DFT results

Task: estimate the r²SCAN result for monoclinic La3Pt2Si4 [C2/m].
Answer: calculated band-gap energy 0.00 eV

Q: What does PBEsol give for trigonal ordered CaAuP0.5Sb0.5 [P3m1]?
A: The lattice parameter a is 4.448 Å, the lattice constant c is 7.827 Å, the mass density is 7.762 g/cm³, the mean nearest-neighbour (NN) spacing is 2.762 Å and the minimum interatomic distance is 2.578 Å.

Q: What does PBEsol give for neutral xenon in an interstitial position (Xe(i)) in triclinic Cu2HfSSe2 [P-1] (24-atom simulation cell)?
A: The calculated largest eigenvalue gap in the neighborhood of the Fermi level is 0.339 eV and the calculated energy of the lowest unoccupied state relative to the highest occupied state is 0.156 eV.

Task: estimate the optPBE-vdW result for the (010) surface of orthorhombic TiRu6Al5 [Cmmm] (12.7 Å thin film).
Answer: DOS near EF (about ±0.2 eV) 0.871 states/eV per atom

Task: estimate the r2SCAN+D4+SOC result for sulfur at the tellurium position (S(Te)) (next to 4 Cd) in monoclinic ordered Cd0.6Hg0.4Te [Cm] (1 out of 15) (remark: doubtful: it includes the strain energy of another functional's geometry).
Answer: substitutional energy -0.45 eV

Q: What does HSE06 give for a neutral vacancy on the gallium sublattice (V(Ga)) (next to 2 Ga) in triclinic Ca3Ga3Si [P-1] (28-atom cell, μi = μi(pure element)) (remark: doubtful: it includes the strain energy of another functional's geometry)?
A: The formation enthalpy is 1.43 eV.

Q: What does PBEsol give for neutral barium on the bismuth site (Ba(Bi)) in hexagonal BaAu3Bi3 [P6_3/m] (28-atom simulation cell)?
A: The DOS near EF (about ±0.4 eV) is 0.387 states/eV per atom.

Task: estimate the PET-OMat-S (machine-learned potential) result for lithium at the silver position (Li(Ag)) (site 1 of 3) in orthorhombic ordered SrAg2Sn0.5Ge1.5 [C222] (1 out of 12).
Answer: substitutional energy -0.32 eV

Q: What does PBEsol give for the (10-11) surface of V3Mn2Al2 [R-3m] (7.0 Å film)?
A: The electron work function is 4.43 eV.

Task: estimate the PBEsol result for the (101) surface of tetragonal La3Ti2N6 [I4/mmm] (11.6 Å thin film).
Answer: DOS near EF (about ±0.2 eV) 0.361 states/eV per atom

Q: What does r2SCAN+SOC give for a neutral silicon self-interstitial (Si(i)) in monoclinic Ba3Ga4Si2 [C2/m] (27-atom cell, μi = μi(pure element)) (remark: doubtful: it includes the strain energy of another functional's geometry)?
A: The formation enthalpy is 1.38 eV.

Q: What does r²SCAN give for the (101) surface of YNi2Zn4 [I4/mmm] (11.7 Å film)?
A: The DOS near EF (about ±0.2 eV) is 0.583 states/eV per atom.

Task: estimate the PBEsol result for the (11-20) surface of KO3Br [R3m] (11.9 Å film).
Answer: valence band maximum below the vacuum level 6.57 eV

Q: What does PBEsol+DMFT give for osmium at the iron position (Os(Fe)) in tetragonal Ru3FeGa2 [P4/mmm] (1 out of 4)?
A: The largest long-lived d-shell local moment in the paramagnetic state is 2.434 μB and the max. instantaneous d moment is 2.728 μB.

Q: What does r²SCAN give for neutral gold on the tin site (Au(Sn)) in trigonal Au3In4Sn2 [P-3m1] (36-atom simulation cell)?
A: The average outward displacement of the defect's nearest neighbors is 0.099 Å and the maximum host-atom displacement is 0.195 Å.

Task: estimate the rVV10 result for a sheet of SnGeSe2 [P21/m] (2 layers).
Answer: calculated band-gap energy 0.94 eV

Task: estimate the PBEsol result for the (010) surface of orthorhombic PtAu5 [Cmmm] (11.9 Å thin film) (remark: doubtful: the k-mesh, or the interpolation on it, may be too coarse).
Answer: DOS near EF (about ±0.2 eV) 0.323 states/eV per atom

Q: What does PBEsol give for orthorhombic Pt4NiAlCo4 [Cmmm]?
A: The formation energy is -0.24 eV per atom.

Task: estimate the rev-vdW-DF2 result for a neutral vacancy on the zirconium sublattice (V(Zr)) (site 2 of 2) in monoclinic Zr2Ti3NbN6 [Pm] (24-atom simulation cell).
Answer: DOS near EF (about ±0.4 eV) 0.373 states/eV per atom

Q: What does GFN1-xTB (tight binding) give for orthorhombic HfGe6C7 [Imm2] (remark: doubtful)?
A: The electron band mass is 3.49 m₀.

Q: What does OFR2 give for trigonal ordered HfSe1.4Te0.6 [P3m1]?
A: The DOS near EF (about ±0.4 eV) is 0.207 states/eV per atom.

Task: estimate the HSEsol result for orthorhombic Pd2B [Pnnm].
Answer: DOS near EF (about ±0.4 eV) 0.204 states/eV per atom

Task: estimate the r²SCAN result for chalcopyrite MgSiP2.
Answer: incompressibility 80 GPa

Q: What does PBEsol give for the (100) surface of tetragonal NaFe2Sb2 [I4/mmm] (3.5 Å thin film)?
A: The DOS near EF (about ±0.2 eV) is 0.494 states/eV per atom, the spin polarization near EF is -77.37 % and the maximum atom-resolved spin moment is 2.434 μB.

Task: estimate the r2SCAN+rVV10 result for triclinic Hf2ZrSnSeS7 [P1].
Answer: average volume per atom 23.5 Å³ per atom

Q: What does PBEsol give for Rh substituting for Si (4-fold site) in γ-Si3N4 [Fd-3m] (4.17% Rh)?
A: The net μ_spin per cell is 1 μB and the maximum atom-resolved spin moment is 0.433 μB.

Q: What does r²SCAN give for tetragonal LaIrPdAs2 [P4/nmm]?
A: The lattice parameter a is 4.424 Å and the lattice constant c is 9.834 Å.

Task: estimate the r²SCAN result for orthorhombic B3InSb3As [Pmm2].
Answer: average volume per atom 20.5 Å³ per atom

Task: estimate the r²SCAN result for nickel at the rhodium position (Ni(Rh)) in cubic CaAgRhH6 [F-43m] (1 out of 4).
Answer: substitutional energy 2.13 eV

Q: What does r2SCAN+SOC give for rhombohedral BaPdZnAl [R3m]?
A: The DOS near EF (about ±0.2 eV) is 0.639 states/eV per atom and the avg. Fermi velocity vF is 5.244 10⁵ m/s.

Q: What does r2SCAN+rVV10 give for a 2D sheet of orthorhombic SnSi4C3Ge2 [Imm2] (1 ML) (remark: doubtful)?
A: The electron work function is 5.08 eV.

Q: What does PBEsol give for orthorhombic ordered Pb4MgTe2.5S0.5Se2 [Amm2]?
A: The average volume per atom is 29.7 Å³ per atom.